Computed values

[HSE] Li3YAs2 (P-3m1, #164) (remark: without LO-TO splitting): maximum zone-center phonon frequency (no LO-TO splitting) = 448 1/cm
[HISS] Nb2CSb MAX phase (remark: without LO-TO splitting): maximum zone-center phonon frequency (no LO-TO splitting) = 627 1/cm
[r²SCAN] YNbO4 (P2/c, #13), uniaxial strain ε = -1.2% along [100] (remark: without LO-TO splitting): maximum zone-center phonon frequency (no LO-TO splitting) = 810 1/cm [measured: unstrained YNbO4 (M fergusonite (monoclinic), C2/c): highest zone-centre phonon 815 cm⁻¹ (powder, Raman-active modes only, Raman spectroscopy)]
[GGA-PBEsol] MgSn5 (P-62m, #189), ε = +2.25% along [0001], all other strain components zero (remark: without LO-TO splitting): maximum zone-center phonon frequency (no LO-TO splitting) = 144 1/cm